{"formula": "NiCl2", "sg": "P63mc", "case": "sheet, 1 layer", "xc": "MS2", "electron affinity [eV]": 4.73}
{"formula": "(110)-oriented cubic mercuric fluoride surface", "case": "d_slab = 9.8 Å", "xc": "HSE06", "electron affinity [eV]": 5.55}